First-principles data

## Sc2SbS (space group Pnma), (001) surface plane, slab thickness = 13.1 Å
r²SCAN results
DOS within ~0.2 eV of EF: 0.843 states/eV per atom

## ordered Cs0.4Li0.6Br (space group C2/m), (010) surface plane, slab thickness = 4.3 Å
HISS+SOC results
calculated band gap Eg: 6.01 eV

## ZrTa2Ir2Ga2 (space group R-3m), (10-11) surface plane, slab thickness = 11.1 Å
OFR2 results
E_vac − EF: 4.57 eV

## Ti4MnSe8 (space group I-4m2), neutral H interstitial, 26-atom cell
PBEsol results
maximum host-atom displacement: 0.249 angstrom